DFT results

r2SCAN predicts that Fe6Ni5Ir (Cmmm) has a μ_0M_s of 1.79 T and an electron spin polarisation at εF of -55 %.
r2SCAN+rVV10 gives Cs4La3PuS8 (R-3m) a μ_0M_s of 0.11 T.
r2SCAN gives Rb3KZn2F9 (P-3m1) a μ_0M_s of 0.049 T and an electron spin polarisation at εF of -100 %.
r2SCAN gives Co4PdPt5 (P4/mmm) a μ_0M_s of 0.89 T and an electron spin polarisation at εF of -55 %.